First-principles data

HSE06+D3(BJ)//r2SCAN+rVV10 gives a single W adatom on chlorinated monoclinic HfO2(-111), with 2.3 terminal Cl and 6.9 bridging Cl per nm² (including any reaction with the surface) (remark: the same calculation in r2SCAN+rVV10 missed its lab check; may include a change of the surface itself; it reacts with the surface, and a lower structure may well be missing) an energy gain on adsorption of an isolated atom, E(slab) + E(free atom) − E(adatom/slab) of 3.46 eV.
RPBE//r2SCAN+rVV10 predicts that the reaction C-H* + HfCl4 → C-HfCl3* + HCl (ligand exchange on a hydrogen-ended surface) on diamond(111), with one H on each top C atom (0.88 nm² cell) (remark: not checked against measurements) has an adsorption energy before reaction, E(adsorbed) − E(separated) of 0.20 eV, an E(separated products) − E(separated reactants) of 3.22 eV, a reaction energy to the adsorbed product state, referenced to the separated reactants, before desorption of 3.27 eV and an E$_{des}$ (product) of -0.05 eV.
HSE06 gives interstitial H in wurtzite ZnO (P63mc) (charge +1) (remark: its small supercell probably lowers the symmetry; rough, as an atom is too loosely held to be harmonic) a H–O stretching force constant for the nearest O atom of 50.9 eV/Å², a H–Zn stretching force constant for the nearest Zn atom of 1.0 eV/Å² and a radial force constant k$_r$ between H and each of the 2nd to 4th closest neighbouring Zn atoms of 1.0 eV/Å².
B2GP-PLYP-D3(BJ)//ωB97X-D3(BJ) gives the electron-induced dipolar dissociation of gaseous TaF$_3$(OH) into F⁻ and TaF$_2$(OH)⁺ (remark: not checked against measurements) a reaction threshold energy from thermochemistry at 0 K of 9.84 eV.
B2GP-PLYP-D3(BJ)//ωB97X-D3(BJ) predicts that the gas-phase dissociation Rh(OMe)2 → Rh(OMe) + OCH3 (remark: not checked against measurements) has a bond cleavage energy at 0 K of 3.07 eV.
PBEsol on r2SCAN geometries predicts that Cu substituting for Ta in amorphous Ta$_{75}$Si$_{25}$ (mean over sites) (remark: not checked against measurements; a learned potential made the glass) has a substitutional defect formation energy (bulk Cu and bulk Ta reservoirs) of 0.36 eV.
r2SCAN on r2SCAN+rVV10 geometries predicts that one triplet O2 molecule in BPSG (Si$_{28}$B$_6$P$_4$O$_{75}$ model, Si:B:P = 14:3:2) (at one cell's bottleneck, in a ring of 4 Si, 1 B, 2 P and 7 O atoms, centred 1.82 Å from the nearest atom of the undisturbed glass, closest contact O to O 2.43 Å) (remark: not checked against measurements; the glass is a bond-switching model; the search can miss sites where the gas takes an electron or reacts) has an E$_{TS}$ − E$_{gas}$ for permeation (TS: highest point of the easiest path through the glass, gas: free-gas reference state) of 1.30 eV and a diffusion barrier (highest point on the lowest-barrier path through the glass, relative to the lowest-energy site) of 1.39 eV.
LDA gives polar orthorhombic (Pca2_1) Hf$_{0.5}$Zr$_{0.5}$O$_2$, Al on 6.25% of cation sites, Gd on 6.25% of cation sites, compensating O vacancies on 3.12% of O sites (stress-free, one quasi-random Hf14Zr14Al2Gd2O62 cell) (remark: not checked against measurements) an a-axis lattice parameter of 5.177 Å, a unit-cell dimension along the b axis of 5.012 Å and a c of 5.020 Å.
r2SCAN gives the (771)/(113)[1-10] asymmetric tilt CSL boundary (Σ = 3) in B1-phase MgO (remark: from thin grains and few k-points, so it can be tenths of an eV off; the two grains' band edges are offset, which narrows the gap) a highest occupied level minus bulk valence band maximum of 0.69 eV and an E$_{LUL}$ − E$_{CBM}$,bulk of -1.27 eV.
LDA predicts that TiO$_2$:Nd (α-PbO$_2$ structure, 2 Nd_Ti and 1 V_O in the 16-f.u. cell) (lowest arrangement found, stress-free) (remark: the same calculation in r2SCAN+rVV10 missed its lab check; the rutile cell is partly reconstructed; the rutile cell can't hold a distortion that may lower it; the α-PbO2-type cell is partly reconstructed; these methods wrongly put other TiO2 phases below rutile; the α-PbO2-type cell's phonons weren't tested) has a relative energy (rutile = 0) of -107.0 meV per formula unit.
harmonic transition-state theory on RPBE//rev-vdW-DF2 gives the reaction between adsorbed IrCl(CO)$_3$ and one hydrogen adatom yielding surface-bound Ir(CO)$_3$ and HCl on the Si-terminated (011) face of IrSi (axes chosen so that b < a < c) (remark: the barrier may be too low, as DFT didn't follow the whole path; a much lower path may exist) a base-10 logarithm of the per-site forward rate constant in s⁻¹ at 200 °C and unit coverages of 1.0, a base-10 logarithm of the per-site forward rate constant in s⁻¹ at 300 °C and unit coverages of 3.2, a base-10 logarithm of the per-site forward rate constant in s⁻¹ at 400 °C and unit coverages of 4.8 and a common logarithm of the rate constant of the back reaction in s⁻¹ per site, at 300 °C and unit coverages of 8.0.
ωB97X-D3(BJ) predicts that gaseous VO(OiPr)3⁻ (doublet, anion of: triisopropoxooxovanadium) has a shortest centre–ligand V–O bond distance of 1.603 Å, a longest center-to-ligand V–O distance of 1.883 Å, a smallest O–V–O bond angle of 97 deg and a maximum O-V-O angle of 117 deg.
r2SCAN gives a $\mathrm{v_{Si}}$ center in alpha-quartz SiO$_2$ (net spin 1 μB at charge -1 and 0 μB at charge -2, in a metastable form at charge -1) (remark: one charge is never the lowest (negative U); such values missed their lab check) a lattice relaxation energy in charge state -1, starting from the relaxed structure of charge state -2 of 1.00 eV, an electron–phonon coupling strength (Huang–Rhys factor) in charge state -1, from the geometry of charge state -2 of 21, an effective phonon energy ħΩ in charge state -1, along the -1/-2 configuration coordinate of 37 meV, a lattice relaxation energy in charge state -2, starting from the relaxed structure of charge state -1 of 1.34 eV, an electron–phonon coupling strength (Huang–Rhys factor) in charge state -2, from the geometry of charge state -1 of 27 and an effective phonon energy ħΩ in charge state -2, along the -1/-2 configuration coordinate of 41 meV.
PBE0-D3(BJ)//ωB97X-D3(BJ) gives the gas-phase reaction MoO2Br2 + Si(NH2)(OSiH3)3 → MoO(NHSi(OSiH3)3)(OH)Br2 (second reactant: a molecular model of an amino group on oxide; surface modeled: silicon oxynitride) (remark: not checked against measurements; the new group bends back onto the metal, which a surface may not allow) an enthalpy change of the reaction at 298 K of -7.7 kJ mol⁻¹.
r2SCAN+rVV10 predicts that HfI4 adsorbed on bare W(110) (1.13 nm² cell) has a d$_{min}$(Hf_molecule–W_surface) of 2.75 Å, a d$_{min}$(I_molecule–W_surface) of 2.88 Å, a maximum Hf-I bond elongation upon adsorption of 20 % and a net QTAIM (Bader) charge of the adsorbed species of -0.61 e.
HSE06 on r2SCAN geometries gives an O atom (bonded to 3 Ga; 2.77 Å from the defect) (the lower in coupling of 2 such) at an O vacancy holding one H (charge +1; as H on metal; the missing O was bonded to 4 Ga; nearest metals Ga at 1.8 Å, Ga at 2.1 Å, Ga at 2.2 Å, Ga at 2.3 Å and Ga at 3.4 Å) in Ga$_2$O$_3$ in the amorphous phase (remark: such values missed their lab check; a learned potential made the glass; the sign means little, as η is near 1) a ¹⁷O quadrupolar coupling constant C_Q of -4.30 MHz.
r2SCAN+rVV10 gives a surface Si atom (bonded to Si and 2 Ti, and to F and Mo of the adsorbate; 0.6 Å above the adsorbate-free surface's top heavy atom) beside intact adsorbed MoF6 on bare, unpassivated (001) surface of the C54 polymorph of TiSi$_2$ (coverage 0.64 per nm²) (remark: the thin slab distorts; the surface is metastable, as it has a lower form; partly dissociated, with a bond stretched by over 18%; at best metastable, as a reacted form is lower; a bond of the surface opens) a Si-Si bond distance of 2.45 Å, a shortest Si–Ti bond length of 2.54 Å, a longest Si-Ti bond distance of 2.84 Å, a bond length between surface Si and adsorbate F of 1.72 Å and a bond length between surface Si and adsorbate Mo of 2.49 Å.
scalar-relativistic LDA gives an isolated neutral Na–Kr atom pair (lowest electronic state found, relative to the separate atoms) (remark: not checked against measurements) an interaction potential at an internuclear distance of 0.2 Å of 7599.7 eV, an interaction potential at an internuclear distance of 0.25 Å of 4782.4 eV, an interaction potential at an internuclear distance of 0.3 Å of 3134.6 eV, an interaction potential at an internuclear distance of 0.35 Å of 2131.4 eV, an interaction potential at an internuclear distance of 0.4 Å of 1503.3 eV and an interaction potential at an internuclear distance of 0.45 Å of 1097.8 eV.
r2SCAN-D4/SMD//B3LYP-D4 with 12 explicit outer waters gives the reaction of [Ni(H$_2$O)$_6$]²⁺ with C$_4$H$_5$NO$_4$²⁻ in water to give [Ni(C$_4$H$_5$NO$_4$)(H$_2$O)$_3$] and 3 H$_2$O (ligand, in any protonation state: L-aspartate) (remark: the same calculation in ωB97M-V/SMD missed its lab check; the method's mean absolute error on like measurements is 1.9 log units) a binding constant expressed as log10 K at 25 °C of 15.4.
a collision-limit estimate on PBE0-D3(BJ) predicts that the gas-phase reaction Ge(nBu)Cl3 → GeCl3 + nBu (remark: not checked against measurements) has a log10 of the upper limit to the high-pressure-limit rate constant (s⁻¹) at 200 °C of -13.8, a log10 of the upper limit to the high-pressure-limit rate constant (s⁻¹) at 300 °C of -7.8 and a log10 of the upper limit to the high-pressure-limit rate constant (s⁻¹) at 400 °C of -3.6.
scalar-relativistic r2SCAN gives an isolated neutral S–Lu atom pair (lowest electronic state found) an energy of the highest occupied orbital at an internuclear distance of 0.25 Å of -4.18 eV, an energy of the highest occupied orbital at an internuclear distance of 0.3 Å of -4.25 eV, an energy of the highest occupied orbital at an internuclear distance of 0.35 Å of -5.12 eV, an energy of the highest occupied orbital at an internuclear distance of 0.4 Å of -4.31 eV, an energy of the highest occupied orbital at an internuclear distance of 0.45 Å of -3.78 eV and an energy of the highest occupied orbital at an internuclear distance of 0.5 Å of -4.30 eV.
RPBE on r2SCAN geometries gives In solute in Al$_3$Sc (Pm-3m, cubic) (rich limits set by the pure elements or spontaneous vacancies, ignoring other compounds) (remark: the same calculation in r2SCAN missed its lab check) a Q (V_Al mechanism, equilibrium, Al-rich, from the most stable site) of 2.16 eV and a Q (V_Al mechanism, equilibrium, Sc-rich, from the most stable site) of 1.58 eV.
rev-vdW-DF2//r2SCAN+rVV10 gives the etch step (*Ge)(*Si)SiCl2 → the surface without it + SiCl2(g) (SiCl2 leaving; once the site has reacted with 1 HCl) on Si0.5Ge0.5(100)-(2×1), with one Cl on each dimer atom (1.22 nm² cell) (remark: r2SCAN+rVV10 missed its lab check on desorption; includes the strain of a crowded layer; one random arrangement of the alloy; the product is barely a minimum) a reaction energy of the product desorption step of 0.64 eV.
r2SCAN+rVV10 gives a 4-atom Ir cluster on TiN(111), with a full layer of O in the places of the next N, and H on one O in three (remark: an idealized termination; this method missed its lab check; reactions weren't searched for, so a lower one may exist) an energy of the surface-bond-breaking configuration relative to the lowest-energy intact configuration of -1.34 eV.
HSE06 on r2SCAN+rVV10 geometries gives the RP-type layered perovskite Sr$_3$Sn$_2$O$_7$ (stress-free) (remark: not checked against measurements) an energy relative to 2 perovskite SrSnO3 + 1 rock-salt SrO of -165.6 meV per formula unit.
r2SCAN+rVV10 gives an m-Hf$_{0.5}$Zr$_{0.5}$O$_2$ (011) slab in vacuum (P21/c, 16 cation layers) (Hf and Zr in alternate planes, bare) (remark: not checked against measurements) an eff. coordination no., cation layer 7 from the higher-vacuum-level side of 6.8, an eff. coordination no., cation layer 8 from the higher-vacuum-level side of 6.7, an eff. coordination no., cation layer 9 from the higher-vacuum-level side of 6.7, an eff. coordination no., cation layer 10 from the higher-vacuum-level side of 6.8, an eff. coordination no., cation layer 11 from the higher-vacuum-level side of 6.7 and an eff. coordination no., cation layer 12 from the higher-vacuum-level side of 6.8.
r2SCAN+rVV10 predicts that substitutional nitrogen at the O site in the 180° polarization domain wall lying on (010) in Pca2_1 HfO$_2$ (with the tetragonal pattern kept and the polar layers in register, charge -1, defect at (0.25, 0.75, 0.25) of the non-polar parent's cell, 3-fold O site, one defect per 53 Å² of wall) (remark: not checked against measurements; the wall is held partway through a step, so it depends on the defects' spacing; uncorrected for its images' field, which can attract the wall) has a defect–wall interaction energy, with attraction counted as positive of 0.143 eV.
vdW-DF2 gives octafluorocyclobutane adsorbed on bare θ-TaN(0001), ending in Ta (coverage 1.12 per nm², intact) (remark: the same calculation in r2SCAN+rVV10 missed its lab check; the surface is metastable, as it has a lower form; at best metastable, as a reacted form is lower in r2SCAN+rVV10) an adsorption energy, defined as E(adsorbate/surface) − E(surface) − E(free adsorbate) of -0.29 eV.
HSE06-D3//r2SCAN+rVV10 predicts that HfCl4 adsorbed on zinc-blende ZnS(110), with one H2S for each top Zn, a third of them split into SH and H (coverage 0.82 per nm², reacted: HfSH2Cl4 (with H2S from the surface, on S and Zn)) (remark: not checked against measurements; other products may be lower) has a reactive adsorption energy from the gas (negative if exothermic) of -1.38 eV.
B2GP-PLYP-D3(BJ)//ωB97X-D3(BJ) predicts that the gas-phase dissociation Mo(PhEt)(CO) → Mo(CO) + PhEt (PhEt: ethylbenzene) (remark: not checked against measurements) has a bond cleavage energy at 0 K of 3.39 eV.
r2SCAN+rVV10 predicts that one H2 molecule in phosphosilicate glass with one P to eight Si (modelled as Si32P4O74) (at one cell's lowest site, centred 2.97 Å from the nearest atom of the undisturbed glass, closest contact H to O 2.61 Å, at rest) (remark: the glass is a bond-switching model) has a highest harmonic eigenfrequency of the guest with the glass immobilised of 4360 cm^-1, a 2nd highest harmonic frequency of the guest (host atoms fixed) of 330 cm^-1, a 3rd highest harmonic vibrational wavenumber of the guest in the rigid glass of 300 cm^-1, a harmonic vibrational frequency of the guest's 4th highest mode with the glass atoms frozen of 250 cm^-1, a harmonic vibrational frequency of the guest's 5th highest mode with the glass atoms frozen of 230 cm^-1 and a harmonic vibrational frequency of the guest's 6th highest mode with the glass atoms frozen of 130 cm^-1.
r2SCAN with semicore states gives an O atom (bonded to 4 In at 2.12 to 2.17 Å) in amorphous In-Ga-Zn-O (In:Ga:Zn = 2:1:2) (defect-free, quenched sample 3) (remark: such values missed their lab check; a learned potential made the glass) a ¹⁷O quadrupolar coupling constant C_Q of 1.09 MHz.